Simulation summary

Formula	Symmetry	System	Method	Remark	Formation energy with the Fermi level at midgap [eV]
C3H3InO6	P63	F on O's site, site 6c at 0.02 0.58 0.76, in equilibrium with the phases into which the crystal would decompose	r²SCAN+rVV10 with HSE06 band edges	-	2.32
GaAl2N3	#9	Ga_Al, at (0, 0.25, 0.5) on Wyckoff site 4a, growth optimized to form this defect	r²SCAN with HSE06 band edges	-	0.05
Bi2Si3O9	P63/m	Al on Si's site, in the growth that favours it most	r²SCAN with HSE06 band edges	further charges may be stable	0.19
Sr4SbAsO	#107	V_Sb, at the chemical potential limit most favorable to the defect	r²SCAN+rVV10 with HSE06 band edges	-	0.26
Ca3In2As4	#58	H_i, at the chemical potential limit most favorable to the defect	r²SCAN+rVV10 with HSE06 band edges	-	1.60
AsO2	#62	H_i, at the chemical potential limit most favorable to the defect	r²SCAN+rVV10 with HSE06 band edges	-	1.22
Cu6TaNbSe8	F-43m	W on Ta's site, in the growth that favours it most	r²SCAN with HSE06 band edges	further charges may be stable	0.30
BiSiTe3	#162	Se_Te, at the chemical potential limit most favorable to the defect	r²SCAN+rVV10 with HSE06 band edges	-	0.07
CuGaSeS	#24	V_Se, at the chemical potential limit most favorable to the defect	r²SCAN with HSE06 band edges	-	1.76
rock-salt ScN	Fm-3m	Al on Sc's site, in the growth that favours it most	r²SCAN with HSE06 band edges	-	1.28
Ca4TiN4	#2	C_N, 2i site at (0.12, 0.17, 0.57), under the growth conditions most favorable for the defect	r²SCAN with HSE06 band edges	-	1.63
Cu2ZnSiS4	Pc	F on S's site, site 2a at 0.62 0.14 0.99, in the growth that favours it most	r²SCAN with HSE06 band edges	-	1.88